Calculated properties

1. lone Ru adatom at an A step (square microfacet) of Ru(0001), with Al at every third step-edge site: transition-state theory on RPBE with PBEsol's prefactor (remark: the same calculation in r2SCAN+rVV10 missed its lab check on barriers; the added element's arrangement is assumed; the prefactor is assumed, and may be tenfold off) rate per path of descending the step by exchange (25 °C) 45000 s⁻¹, rate per path of descending the step by exchange (100 °C) 1.7e+06 s⁻¹, rate per path of descending the step by exchange (250 °C) 1.1e+08 s⁻¹, rate per path of descending the step by exchange (400 °C) 1.1e+09 s⁻¹
2. TiCu2P in I41/amd, structure optimized with r2SCAN: r2SCAN + Boltzmann transport with a constant mean free path (remark: not checked against measurements) transverse orbital magnetoresistance Δρ/ρ (averaged over three axes, with field times mean free path at 100 T nm) 4.3 %, transverse orbital magnetoresistance Δρ/ρ (averaged over three axes, with field times mean free path at 1000 T nm) 97 %, longitudinal orbital magnetoresistance Δρ/ρ (averaged over three axes, with field times mean free path at 100 T nm) 1.3 %, longitudinal orbital magnetoresistance Δρ/ρ (averaged over three axes, with field times mean free path at 1000 T nm) 21 %
3. gaseous AlMeI2⁻, doublet, anion of: diiodo(methyl)aluminium: ωB97X-D3(BJ) zero-point energy 1.011 eV, lowest harmonic wavenumber 60 cm-1, highest harmonic wavenumber 3115 cm-1
4. the gas-phase reaction CoCp(CO)2 + C6H5OH → Co(OC6H5)(CO)2 + CpH, second reactant: a molecular model of a phenolic hydroxyl; surface modeled: an oxidised carbon mask, or a resist: transition-state theory with Eckart tunneling on ωB97M-V//ωB97X-D3(BJ) (remark: not checked against measurements; needs a change of spin, so may be far slower) log10 of the reaction probability per collision (100 °C, triplet path, high-pressure limit) -16.9, log10 of the reaction probability per collision (200 °C, triplet path, high-pressure limit) -14.4, log10 of the reaction probability per collision (300 °C, triplet path, high-pressure limit) -12.8, log10 of the reaction probability per collision (400 °C, triplet path, high-pressure limit) -11.7